Rh5IrPt2 (space group I4/mmm, #139) by r2SCAN -> unscreened plasma energy of free electrons 7.43 eV, least unscreened plasma energy over polarisations 6.70 eV, plasmonic quality −ε1/ε2 at 633 nm 1.1, sunlight absorbed by an opaque piece 17 %, daylight through a 10 nm film 11 %, width of hyperbolic range 0.00 eV
Mg2Rh2B (space group Cmmm, #65) by r2SCAN -> unscreened plasma energy of free electrons 4.31 eV, least unscreened plasma energy over polarisations 3.29 eV, lowest plasmon 13.58 eV, sunlight absorbed by an opaque piece 47 %, daylight through a 10 nm film 34 %, width of hyperbolic range 0.00 eV
ZrIrSi (space group Pnma, #62) by r2SCAN -> unscreened plasma energy of free electrons 2.91 eV, least unscreened plasma energy over polarisations 2.43 eV, lowest plasmon 21.10 eV, sunlight absorbed by an opaque piece 50 %, daylight through a 10 nm film 23 %, width of hyperbolic range 0.00 eV
Ag6ZnSb (space group P4/mmm, #123) by r2SCAN -> unscreened plasma energy of free electrons 6.68 eV, least unscreened plasma energy over polarisations 6.57 eV, plasmonic quality −ε1/ε2 at 633 nm 1.5, sunlight absorbed by an opaque piece 23 %, daylight through a 10 nm film 36 %, width of hyperbolic range 0.00 eV
Pd9Al2Sb (space group P4/mmm) by r2SCAN -> unscreened plasma energy of free electrons 3.47 eV, least unscreened plasma energy over polarisations 3.32 eV, plasmonic quality −ε1/ε2 at 633 nm 0.21, sunlight absorbed by an opaque piece 37 %, daylight through a 10 nm film 16 %, width of hyperbolic range 0.00 eV
BaAu3Sb (space group Cmcm, #63) by r²SCAN+rVV10 -> unscreened plasma energy of free electrons 2.27 eV, least unscreened plasma energy over polarisations 2.14 eV, lowest plasmon 10.54 eV, plasmonic quality −ε1/ε2 at 633 nm 0.05, sunlight absorbed by an opaque piece 43 %, daylight through a 10 nm film 27 %
Rh3Zn3Ga (space group Cmmm) by r2SCAN -> unscreened plasma energy of free electrons 5.25 eV, least unscreened plasma energy over polarisations 4.95 eV, lowest plasmon 13.88 eV, plasmonic quality −ε1/ε2 at 633 nm 0.15, sunlight absorbed by an opaque piece 42 %, daylight through a 10 nm film 29 %
HfCuAu (space group I4mm, #107) by r2SCAN -> unscreened plasma energy of free electrons 3.39 eV, least unscreened plasma energy over polarisations 2.85 eV, lowest plasmon 11.77 eV, sunlight absorbed by an opaque piece 49 %, daylight through a 10 nm film 21 %, width of hyperbolic range 0.00 eV
Zr3Co2Pd (space group P4/mmm, #123) by r2SCAN -> unscreened plasma energy of free electrons 3.91 eV, least unscreened plasma energy over polarisations 2.45 eV, lowest plasmon 13.38 eV, sunlight absorbed by an opaque piece 43 %, daylight through a 10 nm film 28 %, width of hyperbolic range 0.00 eV
Sc2RuAuC (space group P4/mmm, #123) by r2SCAN -> unscreened plasma energy of free electrons 4.08 eV, least unscreened plasma energy over polarisations 3.61 eV, lowest plasmon 14.13 eV, plasmonic quality −ε1/ε2 at 633 nm 0.27, sunlight absorbed by an opaque piece 42 %, daylight through a 10 nm film 37 %
BaLaAu2 (space group Pmn21) by r2SCAN -> unscreened plasma energy of free electrons 2.84 eV, least unscreened plasma energy over polarisations 2.54 eV, lowest plasmon 10.27 eV, plasmonic quality −ε1/ε2 at 633 nm 0.55, sunlight absorbed by an opaque piece 43 %, daylight through a 10 nm film 47 %
Y2PdCu3Ge4 (space group P-4m2, #115) by r2SCAN -> unscreened plasma energy of free electrons 4.83 eV, least unscreened plasma energy over polarisations 4.28 eV, lowest plasmon 15.40 eV, plasmonic quality −ε1/ε2 at 633 nm 0.19, sunlight absorbed by an opaque piece 38 %, daylight through a 10 nm film 28 %
ScAu8Zn2 (space group C2/m, #12) by r2SCAN -> unscreened plasma energy of free electrons 4.75 eV, least unscreened plasma energy over polarisations 4.31 eV, plasmonic quality −ε1/ε2 at 633 nm 0.61, sunlight absorbed by an opaque piece 32 %, daylight through a 10 nm film 21 %, width of hyperbolic range 0.00 eV
Nb5AlP2 (space group I4/mcm, #140) by r2SCAN -> unscreened plasma energy of free electrons 4.01 eV, least unscreened plasma energy over polarisations 3.86 eV, lowest plasmon 20.53 eV, sunlight absorbed by an opaque piece 42 %, daylight through a 10 nm film 21 %, width of hyperbolic range 0.00 eV
V3Ge (space group P4/mmm, #123) by r2SCAN -> unscreened plasma energy of free electrons 3.28 eV, lowest plasmon 20.50 eV, sunlight absorbed by an opaque piece 41 %, daylight through a 10 nm film 15 %, width of hyperbolic range 0.00 eV, mean interband ε2 from 800 to 2500 nm 43
Sc5ZrIr6 (space group Immm, #71) by r2SCAN -> unscreened plasma energy of free electrons 5.09 eV, least unscreened plasma energy over polarisations 3.17 eV, lowest plasmon 12.80 eV, plasmonic quality −ε1/ε2 at 633 nm 0.46, sunlight absorbed by an opaque piece 41 %, daylight through a 10 nm film 40 %